{"compound": "Ba3 P1 Sb2", "space_group": "P-62m", "method": "GGA-PBEsol", "calculated widest gap near the Fermi level [eV]": 0.209, "calculated gap between filled and empty levels [eV]": 0.209}
{"compound": "Cd2 O7 P2", "space_group": "P-1", "method": "HSE", "calculated widest gap near the Fermi level [eV]": 4.710, "calculated gap between filled and empty levels [eV]": 4.710}